Computed values

formula & system & theory & remark & result \\
\hline
gaseous MoOCl(OMe) & name: chloro(methoxo)oxomolybdenum & binary-encounter-Bethe (BEB) theory on G0W0 levels//ωB97X-D3(BJ) & not checked against measurements & 70 eV total electron ionisation (EI) cross-section 14.5 Å²; 100 eV total electron ionisation (EI) cross-section 14.3 Å²; 200 eV total electron ionisation (EI) cross-section 11.7 Å²; 500 eV total electron ionisation (EI) cross-section 7.02 Å²; 1000 eV total electron ionisation (EI) cross-section 4.29 Å² \\
gaseous Te(OH)(OtBu) & name: (tert-butoxo)(hydroxo)tellurium & binary-encounter-Bethe (BEB) theory on G0W0 levels//ωB97X-D3(BJ) & not checked against measurements & 70 eV total electron ionisation (EI) cross-section 20.5 Å²; 100 eV total electron ionisation (EI) cross-section 19.9 Å²; 200 eV total electron ionisation (EI) cross-section 15.8 Å²; 500 eV total electron ionisation (EI) cross-section 9.24 Å²; 1000 eV total electron ionisation (EI) cross-section 5.60 Å² \\
gaseous TiI2 & name: titanium diiodide & binary-encounter-Bethe (BEB) theory on Hartree-Fock orbitals with an ωB97M-V threshold & not checked against measurements & 70 eV total electron ionisation (EI) cross-section 13.9 Å² \\
gaseous AlMe3(py) & name: trimethyl(pyridine)aluminium & binary-encounter-Bethe (BEB) theory on G0W0 levels//ωB97X-D3(BJ) & not checked against measurements & 70 eV total electron ionisation (EI) cross-section 26.8 Å²; 100 eV total electron ionisation (EI) cross-section 25.7 Å²; 200 eV total electron ionisation (EI) cross-section 20.0 Å²; 500 eV total electron ionisation (EI) cross-section 11.6 Å²; 1000 eV total electron ionisation (EI) cross-section 6.96 Å² \\